compound, case, method, remark, result
anti-aligned HfSe2 bilayer in the AbC AcB registry, "at +2% biaxial strain, sites lettered from the bottom, anions in capitals", HSE06 on r2SCAN+rVV10 geometries, not checked against measurements, valence band maximum relative to the vacuum above (at Γ) -6.247 eV; share of the valence band maximum on layer 1 from the bottom 68 %; share of the valence band maximum on layer 2 from the bottom 32 %; conduction band minimum relative to the vacuum above (at M) -4.761 eV; share of the conduction band minimum on layer 1 from the bottom 23 %; share of the conduction band minimum on layer 2 from the bottom 77 %
a parallel bilayer of H-MoTe2 in AbA BcB stacking, "under a vertical pressure of 8 GPa, sites lettered from the bottom, anions in capitals", HSE06 on r2SCAN+rVV10 geometries, not checked against measurements, valence band maximum relative to the vacuum above (at Γ) -4.514 eV; share of the valence band maximum on layer 1 from the bottom 47 %; share of the valence band maximum on layer 2 from the bottom 53 %; conduction band minimum relative to the vacuum above (at K) -3.961 eV; share of the conduction band minimum on layer 1 from the bottom 100 %; share of the conduction band minimum on layer 2 from the bottom 0.00 %
5-layer stack of GaSe in AbbA CaaC AbbA CaaC AbbA stacking, "sites lettered from the bottom, anions in capitals", optB86b-vdW, not checked against measurements, valence band maximum relative to the vacuum above -5.356 eV; conduction band minimum relative to the vacuum above -4.315 eV
monolayer GeS in the SnS structure, "at -1% biaxial strain, relaxed from a polar start", DFT-r2SCAN, not checked against measurements, valence band maximum relative to the vacuum above -5.332 eV; conduction band minimum relative to the vacuum above -3.368 eV
"stack of α-In2Se3-type In2S3 (fourfold side up), α-In2Se3-type In2S3 (fourfold side down) and α-In2Se3-type In2S3 (fourfold side down) (bottom to top) in AcBbA BaAcB AbBcA stacking", "sites lettered from the bottom, anions in capitals", HSE06 on r2SCAN+rVV10 geometries, "not checked against measurements; rough, as the gap is nearly or fully closed", valence band maximum relative to the vacuum above (at 0.25 of the way from Γ to M) -7.761 eV; share of the valence band maximum on layer 1 from the bottom 0.00 %; share of the valence band maximum on layer 2 from the bottom 0.00 %; share of the valence band maximum on layer 3 from the bottom 100 %; conduction band minimum relative to the vacuum above (at Γ) -7.639 eV; share of the conduction band minimum on layer 1 from the bottom 50 %
anti-aligned HfS2 bilayer in the AbC AcB registry, "at -2% biaxial strain, sites lettered from the bottom, anions in capitals", HSE06 on r2SCAN+rVV10 geometries, not checked against measurements, valence band maximum relative to the vacuum above (at Γ) -6.788 eV; share of the valence band maximum on layer 1 from the bottom 72 %; share of the valence band maximum on layer 2 from the bottom 28 %; conduction band minimum relative to the vacuum above (at M) -5.042 eV; share of the conduction band minimum on layer 1 from the bottom 7 %; share of the conduction band minimum on layer 2 from the bottom 93 %
5-layer stack of MoS2 in AbA CaC AbA BcB CbC stacking, "sites lettered from the bottom, anions in capitals", optB86b-vdW, not checked against measurements, valence band maximum relative to the vacuum above -5.547 eV; conduction band minimum relative to the vacuum above -4.583 eV
"few-layer WS2 (5 layers, AbA BcB AbA CaC AbA stacking order)", "sites lettered from the bottom, anions in capitals", rev-vdW-DF2 with spin-orbit coupling, not checked against measurements, valence band maximum relative to the vacuum above (at Γ) -5.340 eV; share of the valence band maximum on layer 1 from the bottom 10 %; share of the valence band maximum on layer 2 from the bottom 40 %; share of the valence band maximum on layer 3 from the bottom 35 %; share of the valence band maximum on layer 4 from the bottom 13 %; share of the valence band maximum on layer 5 from the bottom 2 %
1L-BN on polar 1L-Al2Se3 (α-In2Se3 type), "√7×√7 on √3×√3 cells, rotated by 11°, the polar layer strained to fit, the polar layer's dipole away from BN, which lies on its sixfold side", r2SCAN+rVV10, not checked against measurements, valence band maximum relative to the vacuum above (at K in the supercell's folded zone) -6.070 eV; share of the valence band maximum on layer 1 from the bottom 1 %; share of the valence band maximum on layer 2 from the bottom 99 %; conduction band minimum relative to the vacuum above (at M in the supercell's folded zone) -4.764 eV; share of the conduction band minimum on layer 1 from the bottom 100 %; share of the conduction band minimum on layer 2 from the bottom 0.00 %
monolayer SnTe in the SnS structure, "at +4% strain along the armchair axis with the other axis held, relaxed from a polar start", DFT-r2SCAN, not checked against measurements, valence band maximum relative to the vacuum above -4.486 eV; conduction band minimum relative to the vacuum above -3.282 eV
an antiparallel bilayer of HfS2 on H-MoTe2 in AbA CbA stacking, "sites lettered from the bottom, anions in capitals, strained to a common lattice", rev-vdW-DF2, "not checked against measurements; rough, as the gap is nearly or fully closed", valence band maximum relative to the vacuum above -5.451 eV; conduction band minimum relative to the vacuum above -5.424 eV
anti-aligned SnS2-on-ZrS2 bilayer in the AbC BaC registry, "sites lettered from the bottom, anions in capitals, strained to a common lattice", rev-vdW-DF2 with spin-orbit coupling, not checked against measurements, valence band maximum relative to the vacuum above (at Γ) -6.617 eV; share of the valence band maximum on layer 1 from the bottom 99 %; share of the valence band maximum on layer 2 from the bottom 1 %; conduction band minimum relative to the vacuum above (at M) -5.613 eV; share of the conduction band minimum on layer 1 from the bottom 71 %; share of the conduction band minimum on layer 2 from the bottom 29 %
a parallel bilayer of SnS2 on H-MoTe2 in AbA CaB stacking, "sites lettered from the bottom, anions in capitals, strained to a common lattice", optB86b-vdW, "not checked against measurements; rough, as the gap is nearly or fully closed", valence band maximum relative to the vacuum above -5.334 eV; conduction band minimum relative to the vacuum above -5.326 eV
a 5-layer stack of BN in Ab Bc Ca Ac Ba stacking, "sites lettered from the bottom, anions in capitals", r2SCAN+rVV10, not checked against measurements, valence band maximum relative to the vacuum above (at K) -5.969 eV; share of the valence band maximum on layer 1 from the bottom 100 %; share of the valence band maximum on layer 2 from the bottom 0.00 %; share of the valence band maximum on layer 3 from the bottom 0.00 %; share of the valence band maximum on layer 4 from the bottom 0.00 %; share of the valence band maximum on layer 5 from the bottom 0.00 %
two-layer vdW heterostructure stacked AbA CaC with MoSe2 beneath H-WSTe (S-W-Te from the bottom), "sites lettered from the bottom, anions in capitals, strained to a common lattice", DFT (LDA), not checked against measurements, valence band maximum relative to the vacuum above -3.786 eV; conduction band minimum relative to the vacuum above -3.314 eV
"WSSe/MoSe2 heterobilayer with AbA CaC stacking (WSSe on top, Se-W-S from bottom to top)", "sites lettered from the bottom, anions in capitals, strained to a common lattice", DFT (LDA), not checked against measurements, valence band maximum relative to the vacuum above -5.865 eV; conduction band minimum relative to the vacuum above -4.666 eV
antiparallel bilayer of H-WTe2 on H-MoTe2 in AbA BaB stacking, "sites lettered from the bottom, anions in capitals, strained to a common lattice", r2SCAN+rVV10, not checked against measurements, valence band maximum relative to the vacuum above (at K) -4.878 eV; share of the valence band maximum on layer 1 from the bottom 10 %; share of the valence band maximum on layer 2 from the bottom 90 %; conduction band minimum relative to the vacuum above (at K) -3.861 eV; share of the conduction band minimum on layer 1 from the bottom 100 %; share of the conduction band minimum on layer 2 from the bottom 0.00 %
antiparallel bilayer of MoSi2N4 in AbBcBbA CbBaBbC stacking, "sites lettered from the bottom, anions in capitals", HSE06 on r2SCAN+rVV10 geometries, not checked against measurements, valence band maximum relative to the vacuum above (at Γ) -5.840 eV; share of the valence band maximum on layer 1 from the bottom 50 %; share of the valence band maximum on layer 2 from the bottom 50 %; conduction band minimum relative to the vacuum above (at K) -3.491 eV; share of the conduction band minimum on layer 1 from the bottom 50 %; share of the conduction band minimum on layer 2 from the bottom 50 %
bilayer of α-In2Se3-type Ga2Se3 (fourfold side down) on α-In2Se3-type Ga2Se3 (fourfold side up) in AcBbA CbBaC stacking, "sites lettered from the bottom, anions in capitals", optB86b-vdW, not checked against measurements, valence band maximum relative to the vacuum above -6.134 eV; conduction band minimum relative to the vacuum above -5.403 eV
antiparallel bilayer of GaSe-type AlTe on InSe in AbbA CbbC stacking, "sites lettered from the bottom, anions in capitals, strained to a common lattice", r2SCAN+rVV10, not checked against measurements, valence band maximum relative to the vacuum above (at 0.19 of the way from Γ to K) -5.438 eV; share of the valence band maximum on layer 1 from the bottom 24 %; share of the valence band maximum on layer 2 from the bottom 76 %; conduction band minimum relative to the vacuum above (at Γ) -4.121 eV; share of the conduction band minimum on layer 1 from the bottom 91 %; share of the conduction band minimum on layer 2 from the bottom 9 %
1L-SnS2 on polar 1L-Ga2S3 (α-In2Se3 type), "1×1 on 1×1 cells, the polar layer strained to fit, the polar layer's dipole towards SnS2, which lies on its fourfold side", rev-vdW-DF2, not checked against measurements, valence band maximum relative to the vacuum above -5.788 eV; conduction band minimum relative to the vacuum above -5.442 eV
monolayer PtSe2 on a polar monolayer of α-In2Se3-type Ga2S3, "1×1 on 1×1 cells, the polar layer strained to fit, the polar layer's dipole away from PtSe2, which lies on its sixfold side", r2SCAN+rVV10, not checked against measurements, valence band maximum relative to the vacuum above (at 0.34 of the way from Γ to K) -5.958 eV; share of the valence band maximum on layer 1 from the bottom 10 %; share of the valence band maximum on layer 2 from the bottom 90 %; conduction band minimum relative to the vacuum above (at Γ) -5.271 eV; share of the conduction band minimum on layer 1 from the bottom 96 %; share of the conduction band minimum on layer 2 from the bottom 4 %
monolayer SnSe in the SnS structure, "at -4% biaxial strain, relaxed from a polar start", PBEsol with spin-orbit coupling, not checked against measurements; it has no polar well, valence band maximum relative to the vacuum above (at 0.70 of the way from Γ to Y) -4.226 eV; conduction band minimum relative to the vacuum above (at Γ) -3.330 eV
antiparallel ZrS2/H-MoTe2 heterobilayer with AbA BaC stacking (ZrS2 on top), "sites lettered from the bottom, anions in capitals, strained to a common lattice", HSE06 on r2SCAN+rVV10 geometries, not checked against measurements, valence band maximum relative to the vacuum above (at K) -5.372 eV; share of the valence band maximum on layer 1 from the bottom 100 %; share of the valence band maximum on layer 2 from the bottom 0.00 %; conduction band minimum relative to the vacuum above (at M) -5.217 eV; share of the conduction band minimum on layer 1 from the bottom 2 %; share of the conduction band minimum on layer 2 from the bottom 98 %